formula	case	theory	remark	core-level C 1s binding-energy shift (relative to C bonded to 3 H and C in gaseous Mo(NtBu)2(NMe2)2) [eV]
(101) surface of α-cristobalite SiO2 with a single-silanol density of 4.9 nm⁻²	C atom (in C8H19MoN2S; bonded to 3 H and C; one of 6 alike) of the adsorbed product of the step O-Mo(NtBu)2(NMe2)* + H2S → O-Mo(NtBu)2(SH)* + HNMe2 (earlier: Mo(NtBu)2(NMe2)2 binds at O-H and loses NMe2 as HNMe2), areal coverage of 0.61 per square nanometer	PBEsol ΔSCF on r2SCAN+rVV10 geometries	not checked against measurements; the product may have lower forms	0.13